Calculated properties

Within binary-encounter-Bethe (BEB) theory on Hartree-Fock orbitals with an ωB97M-V threshold, gaseous PF5 (name: phosphorus pentafluoride) (remark: not checked against measurements; its ionization threshold is unsure) is found to have a total electron ionization (EI) cross-section maximum of 6.78 Å² and a peak position of the electron-impact ionization cross section of 128 eV.
Within binary-encounter-Bethe (BEB) theory on Hartree-Fock orbitals with an ωB97M-V threshold, gaseous WO2Me (name: methyldioxotungsten) (remark: not checked against measurements; Hartree-Fock's electronic state may differ from DFT's) is found to have a total electron ionization (EI) cross-section maximum of 9.45 Å² and a peak position of the electron-impact ionization cross section of 86 eV.
gaseous SnMeEt (name: ethyl(methyl)tin) was studied in binary-encounter-Bethe (BEB) theory on Hartree-Fock orbitals with an ωB97M-V threshold (remark: not checked against measurements), where its total electron ionization (EI) cross-section maximum equals 13.4 Å² and its peak position of the electron-impact ionization cross section equals 64 eV.
Within binary-encounter-Bethe (BEB) theory on Hartree-Fock orbitals with an ωB97M-V threshold, gaseous MoO2Me (name: methyldioxomolybdenum) (remark: not checked against measurements; Hartree-Fock's electronic state may differ from DFT's) is found to have a total electron ionization (EI) cross-section maximum of 9.50 Å² and a peak position of the electron-impact ionization cross section of 88 eV.
Within binary-encounter-Bethe (BEB) theory on Hartree-Fock orbitals with an ωB97M-V threshold, gaseous WO (name: tungsten monoxide) (remark: not checked against measurements; Hartree-Fock's electronic state may differ from DFT's; a ground state's spin is unsure) is found to have a total electron ionization (EI) cross-section maximum of 6.37 Å² and a peak position of the electron-impact ionization cross section of 69 eV.
gaseous W(OH)3 (name: trihydroxotungsten) was studied in binary-encounter-Bethe (BEB) theory on Hartree-Fock orbitals with an ωB97M-V threshold (remark: not checked against measurements; Hartree-Fock's electronic state may differ from DFT's; a ground state's spin is unsure), where its total electron ionization (EI) cross-section maximum equals 10.5 Å² and its peak position of the electron-impact ionization cross section equals 86 eV.
gaseous Ru(PhEt)(cod) (name: (1,5-cyclooctadiene)(ethylbenzene)ruthenium) was studied in binary-encounter-Bethe (BEB) theory on Hartree-Fock orbitals with an ωB97M-V threshold (remark: not checked against measurements; Hartree-Fock's electronic state may differ from DFT's), where its total electron ionization (EI) cross-section maximum equals 43.9 Å² and its peak position of the electron-impact ionization cross section equals 74 eV.
gaseous NiHBr (name: bromohydridonickel) was studied in binary-encounter-Bethe (BEB) theory on Hartree-Fock orbitals with an ωB97M-V threshold (remark: not checked against measurements; Hartree-Fock's electronic state may differ from DFT's), where its total electron ionization (EI) cross-section maximum equals 7.75 Å² and its peak position of the electron-impact ionization cross section equals 64 eV.
Within binary-encounter-Bethe (BEB) theory on Hartree-Fock orbitals with an ωB97M-V threshold, gaseous ZnCl(NSi2H6) (name: chloro(disilylamido)zinc) (remark: not checked against measurements) is found to have a total electron ionization (EI) cross-section maximum of 15.1 Å² and a peak position of the electron-impact ionization cross section of 72 eV.
Within binary-encounter-Bethe (BEB) theory on Hartree-Fock orbitals with an ωB97M-V threshold, gaseous AlMe2(OiPr) (name: isopropoxodimethylaluminium (DMAI)) (remark: not checked against measurements) is found to have a total electron ionization (EI) cross-section maximum of 18.1 Å² and a peak position of the electron-impact ionization cross section of 75 eV.
Within binary-encounter-Bethe (BEB) theory on Hartree-Fock orbitals with an ωB97M-V threshold, gaseous AsH(OH) (name: hydrido(hydroxo)arsenic) (remark: not checked against measurements) is found to have a total electron ionization (EI) cross-section maximum of 5.94 Å² and a peak position of the electron-impact ionization cross section of 70 eV.
Within binary-encounter-Bethe (BEB) theory on Hartree-Fock orbitals with an ωB97M-V threshold, gaseous GeH2(thf) (name: dihydrido(tetrahydrofuran)germanium) (remark: not checked against measurements) is found to have a total electron ionization (EI) cross-section maximum of 15.7 Å² and a peak position of the electron-impact ionization cross section of 70 eV.